{"compound": "the reaction CH2CH* → CH2C* + H* on Al-terminated θ-CuAl2(001)", "method": "harmonic transition-state theory on optB88-vdW//rev-vdW-DF2", "remark": "the same calculation in rev-vdW-DF2 missed its lab check on barriers", "log10 of the forward rate constant in s⁻¹ (200 °C)": 1.8, "log10 of the forward rate constant in s⁻¹ (300 °C)": 3.9, "log10 of the forward rate constant in s⁻¹ (400 °C)": 5.3, "log10 of the backward rate constant in s⁻¹ (300 °C, per site at unit coverages)": 9.6}
{"compound": "reaction cyclo[C(CH3)(SiH3)CHCHCHCH]* → (MeCp)* + SiH3* on Sc/Si-terminated ScSi(010) (axes c < a < b)", "method": "harmonic transition-state theory on r2SCAN+rVV10//rev-vdW-DF2", "remark": "the same calculation in rev-vdW-DF2 missed its lab check on barriers; the program warned about an electronic state; it probably has a faster way to split", "log10 of the forward rate constant in s⁻¹ (200 °C)": 8.4, "log10 of the forward rate constant in s⁻¹ (300 °C)": 9.3, "log10 of the forward rate constant in s⁻¹ (400 °C)": 9.9, "log10 of the backward rate constant in s⁻¹ (300 °C, per site at unit coverages)": -2.4, "log10 of the reaction probability per collision from the gas (300 °C)": 0.0}
{"compound": "scission of chemisorbed Mo(OH) into adsorbed Mo and adsorbed OH on Si-terminated Mo5Si3(110)", "method": "harmonic transition-state theory on rev-vdW-DF2", "remark": "this method missed its lab check on barriers; an earlier saddle may be higher", "log10 of the forward rate constant in s⁻¹ (200 °C)": 2.3, "log10 of the forward rate constant in s⁻¹ (300 °C)": 4.0, "log10 of the forward rate constant in s⁻¹ (400 °C)": 5.3, "log10 of the backward rate constant in s⁻¹ (300 °C, per site at unit coverages)": 11.3}
{"compound": "conversion of surface-bound cyclo[C(CHCH2)CH(O)CHCHCHCH] to cyclo[C(CHCH)CH(O)CHCHCHCH] by O adatoms, with OH* as co-product, on Ru(10-15)", "method": "harmonic transition-state theory on optB88-vdW//rev-vdW-DF2", "remark": "the same calculation in rev-vdW-DF2 missed its lab check on barriers", "log10 of the forward rate constant in s⁻¹ (200 °C, per site at unit coverages)": -4.8, "log10 of the forward rate constant in s⁻¹ (300 °C, per site at unit coverages)": -1.8, "log10 of the forward rate constant in s⁻¹ (400 °C, per site at unit coverages)": 0.4, "log10 of the backward rate constant in s⁻¹ (300 °C, per site at unit coverages)": 1.7}
{"compound": "reaction Ru(acac)(CO)2* → Ru(acac)(CO)* + CO* on Al-terminated RuAl(100)", "system": "acac: acetylacetonate", "method": "harmonic transition-state theory on r2SCAN+rVV10//rev-vdW-DF2", "remark": "the same calculation in rev-vdW-DF2 missed its lab check on barriers", "log10 of the forward rate constant in s⁻¹ (200 °C)": -5.7, "log10 of the forward rate constant in s⁻¹ (300 °C)": -2.4, "log10 of the forward rate constant in s⁻¹ (400 °C)": 0.0, "log10 of the backward rate constant in s⁻¹ (300 °C, per site at unit coverages)": 5.4}
{"compound": "the reaction SiHF3* → SiF3* + H* on Ir(211)", "method": "harmonic transition-state theory on r2SCAN+rVV10//rev-vdW-DF2", "remark": "the same calculation in rev-vdW-DF2 missed its lab check on barriers; it probably has a faster way to split; DFT didn't follow the whole path", "log10 of the forward rate constant in s⁻¹ (200 °C)": 6.3, "log10 of the forward rate constant in s⁻¹ (300 °C)": 7.3, "log10 of the forward rate constant in s⁻¹ (400 °C)": 7.9, "log10 of the backward rate constant in s⁻¹ (300 °C, per site at unit coverages)": -10.7, "log10 of the reaction probability per collision from the gas (300 °C)": -4.6}
{"compound": "reaction (Cp)* → CHCHCHCHCH* on N/Ti-terminated TiN(100)", "method": "harmonic transition-state theory on RPBE//rev-vdW-DF2", "log10 of the forward rate constant in s⁻¹ (200 °C)": -14.6, "log10 of the forward rate constant in s⁻¹ (300 °C)": -9.9, "log10 of the forward rate constant in s⁻¹ (400 °C)": -6.6, "log10 of the backward rate constant in s⁻¹ (300 °C)": 7.9}
{"compound": "MoSi2(10-11) surface reaction SiHBr2* → SiHBr* + Br* (hexagonal crystal structure, Si-terminated slab)", "method": "harmonic transition-state theory on rev-vdW-DF2", "remark": "this method missed its lab check on barriers; the surface itself rearranges; an earlier saddle may be higher", "log10 of the forward rate constant in s⁻¹ (200 °C)": 11.7, "log10 of the forward rate constant in s⁻¹ (300 °C)": 11.9, "log10 of the forward rate constant in s⁻¹ (400 °C)": 12.0, "log10 of the backward rate constant in s⁻¹ (300 °C, per site at unit coverages)": 6.1}
{"compound": "elementary step CH3CH(CH3)O* + * → CH3C(CH3)O* + H* on Rh(111)", "method": "harmonic transition-state theory on rev-vdW-DF2", "remark": "this method missed its lab check on barriers", "log10 of the forward rate constant in s⁻¹ (200 °C)": 7.9, "log10 of the forward rate constant in s⁻¹ (300 °C)": 8.8, "log10 of the forward rate constant in s⁻¹ (400 °C)": 9.4, "log10 of the backward rate constant in s⁻¹ (300 °C, per site at unit coverages)": 6.9}
{"compound": "IrI* → Ir* + I* step on the mixed Al–Ir-terminated IrAl(110) slab", "method": "harmonic transition-state theory on optB88-vdW//rev-vdW-DF2", "remark": "the same calculation in rev-vdW-DF2 missed its lab check on barriers", "log10 of the forward rate constant in s⁻¹ (200 °C)": 8.6, "log10 of the forward rate constant in s⁻¹ (300 °C)": 9.3, "log10 of the forward rate constant in s⁻¹ (400 °C)": 9.8, "log10 of the backward rate constant in s⁻¹ (300 °C, per site at unit coverages)": 11.1}
{"compound": "the reaction Ti(Cp)* → Ti(cyclo[CCHCHCHCH])* + H* on Al-terminated γ-TiAl(110)", "method": "harmonic transition-state theory on RPBE//rev-vdW-DF2", "log10 of the forward rate constant in s⁻¹ (200 °C)": -7.7, "log10 of the forward rate constant in s⁻¹ (300 °C)": -4.2, "log10 of the forward rate constant in s⁻¹ (400 °C)": -1.7, "log10 of the backward rate constant in s⁻¹ (300 °C, per site at unit coverages)": 0.2}
{"compound": "Al(CH3)2I(a) → Al(CH3)I(a) + CH3(a) on the molybdenum (321) surface", "method": "harmonic transition-state theory on RPBE//rev-vdW-DF2", "remark": "the saddle is mainly another motion than the bond's breaking; a reactant or product has no intact minimum; further bonds break past the saddle", "log10 of the forward rate constant in s⁻¹ (200 °C)": 13.0, "log10 of the forward rate constant in s⁻¹ (300 °C)": 13.1, "log10 of the forward rate constant in s⁻¹ (400 °C)": 13.1, "log10 of the reaction probability per collision from the gas (300 °C)": 0.0}
{"compound": "reaction SiH3N(CH3)2* → SiH2N(CH3)2* + H* on Si-terminated ZrSi2(021) (axes c < a < b)", "method": "harmonic transition-state theory on r2SCAN+rVV10//rev-vdW-DF2", "remark": "the same calculation in rev-vdW-DF2 missed its lab check on barriers; DFT didn't follow the whole path", "log10 of the forward rate constant in s⁻¹ (200 °C)": 9.9, "log10 of the forward rate constant in s⁻¹ (300 °C)": 10.5, "log10 of the forward rate constant in s⁻¹ (400 °C)": 11.0, "log10 of the backward rate constant in s⁻¹ (300 °C, per site at unit coverages)": 0.8, "log10 of the reaction probability per collision from the gas (300 °C)": 0.0}
{"compound": "the reaction CH3NHCCH* → CH3NCCH* + H* on Al/Co-terminated CoAl(110)", "method": "harmonic transition-state theory on r2SCAN+rVV10//rev-vdW-DF2", "remark": "the same calculation in rev-vdW-DF2 missed its lab check on barriers; the slab's lower magnetic state isn't used", "log10 of the forward rate constant in s⁻¹ (200 °C)": 5.6, "log10 of the forward rate constant in s⁻¹ (300 °C)": 6.8, "log10 of the forward rate constant in s⁻¹ (400 °C)": 7.7, "log10 of the backward rate constant in s⁻¹ (300 °C, per site at unit coverages)": 5.0, "log10 of the reaction probability per collision from the gas (300 °C)": 0.0}
{"compound": "the reaction SiH2CH3* → SiHCH3* + H* on Cu(111)", "method": "harmonic transition-state theory on RPBE//rev-vdW-DF2", "log10 of the forward rate constant in s⁻¹ (200 °C)": 10.0, "log10 of the forward rate constant in s⁻¹ (300 °C)": 10.5, "log10 of the forward rate constant in s⁻¹ (400 °C)": 10.9, "log10 of the backward rate constant in s⁻¹ (300 °C, per site at unit coverages)": 10.9}
{"compound": "elementary step CH3CHCHC* + * → CH3CCHC* + H* on Co(0001)", "method": "harmonic transition-state theory on RPBE//rev-vdW-DF2", "log10 of the forward rate constant in s⁻¹ (200 °C)": 8.0, "log10 of the forward rate constant in s⁻¹ (300 °C)": 9.0, "log10 of the forward rate constant in s⁻¹ (400 °C)": 9.6, "log10 of the backward rate constant in s⁻¹ (300 °C, per site at unit coverages)": 8.8}
{"compound": "the reaction HCl* + O* → OH* + Cl* on Si-terminated NiSi2(111)", "method": "harmonic transition-state theory on RPBE//rev-vdW-DF2", "remark": "the path may rise further; only an estimate, as no saddle converged", "log10 of the forward rate constant in s⁻¹ (200 °C, per site at unit coverages)": 10.3, "log10 of the forward rate constant in s⁻¹ (300 °C, per site at unit coverages)": 10.7, "log10 of the forward rate constant in s⁻¹ (400 °C, per site at unit coverages)": 10.9, "log10 of the backward rate constant in s⁻¹ (300 °C, per site at unit coverages)": -4.7}
{"compound": "the reaction H2* + Cl* → HCl* + H* on Si-terminated TaSi2(10-12)", "method": "harmonic transition-state theory on rev-vdW-DF2", "remark": "this method missed its lab check on barriers", "log10 of the forward rate constant in s⁻¹ (200 °C, per site at unit coverages)": -1.4, "log10 of the forward rate constant in s⁻¹ (300 °C, per site at unit coverages)": 0.5, "log10 of the forward rate constant in s⁻¹ (400 °C, per site at unit coverages)": 1.8, "log10 of the backward rate constant in s⁻¹ (300 °C, per site at unit coverages)": 9.4}
{"compound": "CH3C(CH)CH(a) → CH3CCH(a) + CH(a) on the tungsten (110) surface", "method": "harmonic transition-state theory on optB88-vdW//rev-vdW-DF2", "remark": "the same calculation in rev-vdW-DF2 missed its lab check on barriers", "log10 of the forward rate constant in s⁻¹ (200 °C)": 10.8, "log10 of the forward rate constant in s⁻¹ (300 °C)": 11.2, "log10 of the forward rate constant in s⁻¹ (400 °C)": 11.5, "log10 of the backward rate constant in s⁻¹ (300 °C, per site at unit coverages)": -2.5}
{"compound": "the reaction SiOCH(CH3)2* → CH3CH(CH3)O* + Si* on Si-terminated C54-TiSi2(111)", "method": "harmonic transition-state theory on r2SCAN+rVV10//rev-vdW-DF2", "remark": "the same calculation in rev-vdW-DF2 missed its lab check on barriers", "log10 of the forward rate constant in s⁻¹ (200 °C)": 1.8, "log10 of the forward rate constant in s⁻¹ (300 °C)": 3.6, "log10 of the forward rate constant in s⁻¹ (400 °C)": 4.9}
{"compound": "the reaction cyclo[CH(Si)CHCHCHCH]* → (Cp)* + Si* on Ru/Si-terminated CsCl-type RuSi(110)", "method": "harmonic transition-state theory on RPBE//rev-vdW-DF2", "log10 of the forward rate constant in s⁻¹ (200 °C)": 7.7, "log10 of the forward rate constant in s⁻¹ (300 °C)": 8.7, "log10 of the forward rate constant in s⁻¹ (400 °C)": 9.3, "log10 of the backward rate constant in s⁻¹ (300 °C, per site at unit coverages)": 10.7}
{"compound": "dissociation of adsorbed SiHOC(CH3)(CHC(CH3)(O)) into adsorbed SiOC(CH3)(CHC(CH3)(O)) and an adsorbed H atom on the Si-terminated (111) surface of CoSi2", "method": "harmonic transition-state theory on optB88-vdW//rev-vdW-DF2", "remark": "the same calculation in rev-vdW-DF2 missed its lab check on barriers", "log10 of the forward rate constant in s⁻¹ (200 °C)": 2.7, "log10 of the forward rate constant in s⁻¹ (300 °C)": 4.6, "log10 of the forward rate constant in s⁻¹ (400 °C)": 5.9, "log10 of the backward rate constant in s⁻¹ (300 °C, per site at unit coverages)": 5.6}
{"compound": "elementary step AlH(CH3)2* → Al(CH3)2* + H* at the Al/Ni-terminated (110) surface of NiAl", "method": "harmonic transition-state theory on RPBE//rev-vdW-DF2", "log10 of the forward rate constant in s⁻¹ (200 °C)": 13.0, "log10 of the forward rate constant in s⁻¹ (300 °C)": 13.1, "log10 of the forward rate constant in s⁻¹ (400 °C)": 13.1, "log10 of the backward rate constant in s⁻¹ (300 °C, per site at unit coverages)": 11.6, "log10 of the reaction probability per collision from the gas (300 °C)": 0.0}
{"compound": "O atom transfer from adsorbed HCHO to the Al-terminated Al3Ta(110) surface, leaving CH2*", "method": "harmonic transition-state theory on RPBE//rev-vdW-DF2", "log10 of the forward rate constant in s⁻¹ (200 °C)": 10.9, "log10 of the forward rate constant in s⁻¹ (300 °C)": 11.3, "log10 of the forward rate constant in s⁻¹ (400 °C)": 11.6, "log10 of the backward rate constant in s⁻¹ (300 °C, per site at unit coverages)": -2.2, "log10 of the reaction probability per collision from the gas (300 °C)": -0.1}
{"compound": "reaction TaNCl* + H* → TaN* + HCl* on N-terminated ε-TaN(10-11)", "method": "harmonic transition-state theory on RPBE//rev-vdW-DF2", "remark": "only an estimate, as no saddle converged; a reactant or product has no intact minimum", "log10 of the forward rate constant in s⁻¹ (200 °C, per site at unit coverages)": -25.1, "log10 of the forward rate constant in s⁻¹ (300 °C, per site at unit coverages)": -18.4, "log10 of the forward rate constant in s⁻¹ (400 °C, per site at unit coverages)": -13.7}
{"compound": "the reaction CH3NH* → CH2NH* + H* on Si-terminated IrSi(011) (axes b < a < c)", "method": "harmonic transition-state theory on rev-vdW-DF2", "remark": "this method missed its lab check on barriers", "log10 of the forward rate constant in s⁻¹ (200 °C)": 4.5, "log10 of the forward rate constant in s⁻¹ (300 °C)": 5.7, "log10 of the forward rate constant in s⁻¹ (400 °C)": 6.6, "log10 of the backward rate constant in s⁻¹ (300 °C, per site at unit coverages)": 10.3}
{"compound": "the reaction Al(C2H5)Cl2* → AlCl2* + C2H5* on Al/Sc-terminated Al3Sc(111)", "method": "harmonic transition-state theory on rev-vdW-DF2", "remark": "this method missed its lab check on barriers", "log10 of the forward rate constant in s⁻¹ (200 °C)": 3.3, "log10 of the forward rate constant in s⁻¹ (300 °C)": 4.8, "log10 of the forward rate constant in s⁻¹ (400 °C)": 5.9, "log10 of the backward rate constant in s⁻¹ (300 °C, per site at unit coverages)": 7.0, "log10 of the reaction probability per collision from the gas (300 °C)": 0.0}